Simulation summary

Within PBE0-D3(BJ)//ωB97X-D3(BJ), the gas-phase ion-pair formation e⁻ + TiH(iPr)3 → TiH(iPr)2⁺ + iPr⁻ + e⁻ (remark: not checked against measurements) is found to have a thermochemical threshold E_th(0 K) of 8.19 eV.
InMe3 adsorbed on AlN(10-10), with one NH2 on each top Al and one H on each top N (molecular adsorbate, areal density 1.08 nm⁻²) was studied in ωB97M-V//r2SCAN+rVV10 (remark: not checked against measurements), where its adsorption energy (negative if bound) equals -1.07 eV.
An O atom (bonded to C, and to Hf of the surface; accepting an H bond from N) of intact adsorbed HCOOH on aminated monoclinic HfO2(001), with 3.8 bridging NH2 and 3.8 bridging OH per nm² (coverage 0.95 per nm²) was studied in r2SCAN ΔSCF on r2SCAN+rVV10 geometries (remark: not checked against measurements; the surface is metastable, as it has a lower form; at best metastable, as a reacted form is lower; less sure, as electrons probably drifted into a level that the hole pulls down), where its O 1s binding energy shift relative to O bonded to C in gas-phase HCOOH equals -1.11 eV and its O 1s BE shift due to final-state effects, referenced to O bound to C in HCOOH vapor equals -1.80 eV.
the metathesis reaction AlHCl2 + SiH4 → AlH2Cl + SiH3Cl in the gas phase was studied in transition-state theory with Eckart tunneling on ωB97M-V//ωB97X-D3(BJ) (remark: not checked against measurements), where its log10 k_HPL at 100 °C (k in cm³/molecule/s) equals -24.3, its log10 k_HPL at 200 °C (k in cm³/molecule/s) equals -21.9, its log10 k_HPL at 300 °C (k in cm³/molecule/s) equals -20.3 and its log10 k_HPL at 400 °C (k in cm³/molecule/s) equals -19.2.
An ordered monolayer of the phosphonic acid C4H11O3P (R-PO(OH)2 → RPO3H* + H*, R = butyl, H* on a surface anion) on bare tetragonal SrTiO3(001), TiO2-ended (2.2 molecules per nm², 2 per cell) was studied in optB88-vdW on rev-vdW-DF2 geometries (remark: this kind of calculation missed its lab check; such changes were mostly too negative), where its work function change upon coating (vacuum level shift, no band bending) equals -0.66 eV.
An O atom (neighbours Zn at 1.91 Å (which has 4 O), Zn at 1.97 Å (5 O), Zn at 2.05 Å (5 O), In at 2.06 Å (5 O)) in non-crystalline In–Ga–Zn oxide with [In]:[Ga]:[Zn] = 5:1:6 (undefected host, quenched structure no. 5, broadening width 1 eV, energies corrected to reproduce the experimental peak in ZnO) was studied in r2SCAN with half a core hole (remark: such values missed their lab check; a learned potential made the glass), where its oxygen K-edge XAS onset (0.25 Mb cross-section threshold) equals 531.66 eV, its centroid energy of the O K-edge absorption spectrum between 528 and 548 eV equals 538.94 eV and its O K-edge NEXAFS peak energy (sole peak) equals 537.8 eV.
the gas-phase ion-pair formation e⁻ + VCl3(NEt2) → VCl2(NEt2)⁺ + Cl⁻ + e⁻ was studied in PBE0-D3(BJ)//ωB97X-D3(BJ) (remark: not checked against measurements), where its thermochemical threshold E_th(0 K) equals 7.55 eV.
Within HSE06 on r2SCAN geometries, an O atom (bonded to 1 Ga and 2 Zn; 3.11 Å from the defect) at an O vacancy holding one H (charge -1; as H on metal; the missing O was bonded to 2 Ga and 1 Zn; nearest metals Ga at 1.8 Å, Ga at 1.8 Å, Zn at 2.4 Å, Zn at 3.0 Å and Zn at 3.3 Å) in amorphous Ga-Zn-O with Ga:Zn = 1:1 (remark: such values missed their lab check; a learned potential made the glass; metals trap two of the electrons) is found to have a ¹⁷O quadrupolar coupling constant C_Q of 3.95 MHz.
gaseous Cr(CO)5(PH3) (name: pentacarbonyl(phosphine)chromium) was studied in B2GP-PLYP-D3(BJ)//ωB97X-D3(BJ) (remark: not checked against measurements; the double hybrid and the other functionals disagree), where its vertical IE equals 8.83 eV and its adiabatic IE equals 8.70 eV.
Within r2SCAN+rVV10 on rev-vdW-DF2 geometries, an ordered monolayer of the phosphonic acid C8H19O3P (R-PO(OH)2 → RPO3* + H2, R = octyl) on bare Ni(111) surface (3.21 × 10¹⁴ molecules/cm², 1 per cell) (remark: this kind of calculation missed its lab check; such changes were mostly too negative) is found to have a coating-induced work function change of -0.81 eV.
Within ωB97M-V//r2SCAN+rVV10, the ligand transfer O* + Hacac → O-H* + acac*, which hands acac to a top Sc atom (originally bonded to 5 O) on bare (111) facet of bixbyite-structured Sc2O3 (1.67 nm² surface cell) (remark: not checked against measurements) is found to have an initial-state adsorption energy E_ads (negative values indicate binding) of -1.69 eV, a product energy with respect to the separated reactants of -2.41 eV and a reaction energy for the most stable surface form found, from separated reactants to product of -2.72 eV.
The reaction Cl* + H* → HCl(g) (recombinative desorption) at two bonded surface atoms (C-Cl and C-H) on diamond (110) face with all other surface sites capped by H atoms (1.07 nm² surface cell) was studied in r2SCAN+rVV10 (remark: this method missed its lab check on barriers; a higher saddle may lie on the way; the saddle may be that of another motion), where its activation energy equals 2.31 eV, its ΔE‡_rev (adsorbed products) equals 0.07 eV and its energetic span of the reaction path, desorption included (largest rise from any state to a later one) equals 2.43 eV.
The band of the Mo-F stretch of F bonded to Mo (one mode per cell) at the reacting site after the step MoF6 → MoF5* + F* on clean Rh(111) surface (cell area 1.0 nm²) was studied in rev-vdW-DF2 (remark: not checked against measurements; the product may have lower forms), where its out-of-plane IR intensity per cell equals 70 km/mol.
Gold replacing tin in rutile tin dioxide (charge -1, spin 1, about D2h symmetry, nucleus: Sn with 6 O at 2.02 to 2.07 Å, 3.72 Å from the atom with the most spin, mean of 4 alike) was studied in r2SCAN on HSE06 geometries (remark: the ground state is unsure; the isotropic part lacks core polarization), where its Fermi contact term of the ¹¹⁹Sn hyperfine interaction equals -31.1 MHz and its anisotropic ¹¹⁹Sn hyperfine coupling constant b (A∥ = a + 2b) equals -2.76 MHz.
4H-SiC(11-20) dosed from the pristine state to 3.7 adsorbed HCl per nm² (1.07 nm² surface cell) was studied in r2SCAN+rVV10, where its initial mean Bader charge of surface C later bonded to 1 added H equals -2.78 e, its mean Bader charge of surface C bonded to 1 added H, after modification equals -2.24 e, its mean C–Si back-bond length before modification, for back bonds that stay intact, surface C bonded to 1 of the added H equals 1.799 Å and its avg. C-Si back bond length, modified surface, intact bonds, surface C with 1 added H equals 1.859 Å.
The defect pair of molybdenum and off-center fluorine, each replacing one ruthenium atom, in Ru (ruthenium) (#194) (96-site supercell, pair separation 2.08 Å, lattice-site separation 2.65 Å, 2 common host neighbors, F coordinated by 2 Ru) was studied in PBEsol on rescaled r2SCAN geometries (remark: the same calculation in r2SCAN missed its lab check on indium's pairs in Cu and Ag; may include binding to the vacancy beside F; the interaction reaches far, so further shells and periodic images may matter), where its E_b (positive if bound) equals 0.447 eV.